Simulation summary

With r2SCAN, we obtain for CaPtSi (Pnma) a D(E_F) with spin-orbit interaction of 0.43 per eV per atom and a cohesive energy including spin-orbit coupling of 4.96 eV/atom.